Computed values

* cubic Mn4TiNb (No. 216), on the lattice of HfTiMn4: PET-OMat-S (machine-learned potential) min. optical phonon freq. at Γ (imag. as negative) 131.9 1/cm
* tetragonal NiPdGe (No. 129), +1% uniaxial strain along [110]: r²SCAN a-axis length 3.624 Å, unit-cell parameter c 6.193 Å, density 9.709 g/cm^3, average nearest-neighbour interatomic distance 2.391 Å, shortest center-to-vertex distance in the Ni coordination polyhedron 2.358 Å, first-shell Ni bond distance (max.) 2.578 Å; vs experiment: unstrained NiPdGe (PbFCl type, P4/nmm): a = 3.595, c = 6.272 Å (X-ray diffraction), density = 9.74 g/cm³ (X-ray density, X-ray diffraction)
* cubic WVNbTi (No. 216), +1.5% biaxial strain in the (001) plane: r2SCAN+rVV10 volume 16.0 Å3/atom
* tetragonal Cu2AgPd3 (No. 123): PET-OMAD-S (machine-learned potential) bulk modulus 157 GPa
* monoclinic WMoMg2Se8 (No. 5): vdW-DF-cx formation energy -0.48 eV per atom
* Si3C (Imm2), -4.5% biaxial strain in the (001) plane, other dimensions held: HSE N(E) within ~0.2 eV of EF 0.127 states/eV per atom, strain energy Es 57.51 meV atom⁻¹, average in-plane normal stress (+ tensile, − compressive) -13.81 GPa
* orthorhombic ZnHg2SeTe2 (No. 44): GGA-PBEsol min. optical phonon freq. at Γ (imag. as negative) 18.69 1/cm
* trigonal Al4InBAs6 (No. 156): SevenNet-0 (machine-learned potential) volume 22.8 Å3/atom
* trigonal ZnHg2MgS4 (No. 156): GGA-PBEsol bulk modulus 62 GPa
* tetragonal CaKP (No. 129): r2SCAN+D3(BJ) calculated band gap 2.16 eV
* hexagonal Ta3MgB8 (No. 191): GGA-PBEsol bulk modulus 248 GPa
* CsRb2AgF4 (Imm2): GGA-PBEsol (remark: without LO-TO splitting) highest-frequency Γ mode without LO–TO splitting 318 1/cm